compound & case & theory & remark & result \\
\hline
O dangling bond with one Si backbond close to the interface of SiO$_2$ on Si(111) & 4.2 Å into a-SiO$_2$ from interface 1 (E$_F$ = E$_{VBM}$ of Si, μ set by H$_2$ molecules) & HISS & one site in one model; the defect moves or rebonds away from this site; its rebonding leaves an atom further out short of a bond; not checked against measurements & formation energy from the H-passivated site (charge 0) 0.44 eV \\
Si dangling bond back-bonded to three N atoms near the Si$_3$N$_4$/GaN(1$\bar{1}$00) interface & 5.0 Å into the amorphous Si3N4 from interface 2, Fermi level at the VBM of GaN, against H2 molecules & HSE06 & one site in one model; not checked against measurements & formation energy from the H-passivated site (charge +1) -2.10 eV; formation energy from the H-passivated site (charge 0) 1.49 eV; formation energy from the H-passivated site (charge -1) 4.90 eV \\